Simulation summary

[r²SCAN] molybdenum (Mo) (Im-3m, No. 229), O hopping between interstitial positions, O in 4-fold Mo coordination at the rate-determining saddle point for three-dimensional diffusion: Bader charge on O = -1.23 e, V_Bader(O) = 7.8 Å3